Simulation summary

Calculations on the (1 1 0) face of ScPtNiSn [F-43m, #216] (slab thickness = 9.0 Å) with r2SCAN+rVV10 yield a density of electronic states g(E) within roughly 0.2 eV on either side of the Fermi level of 0.624 states/eV per atom.

With r2SCAN, we obtain for CaIrGaAl [C2/m, #12] a density of electronic states g(E) within roughly 0.2 eV on either side of the Fermi level of 0.446 states/eV per atom.

With rev-vdW-DF2, we obtain for the (0 0 1) face of tetragonal CsO₂ [I4/mmm, #139] (slab thickness = 14.3 Å) a density of electronic states g(E) within roughly 0.2 eV on either side of the Fermi level of 2.359 states/eV per atom.

Calculations on the (101) surface of MgZr2As2 [P4/mbm] (12.8 Å film) with SG4 yield a density of electronic states g(E) within roughly 0.2 eV on either side of the Fermi level of 0.595 states/eV per atom.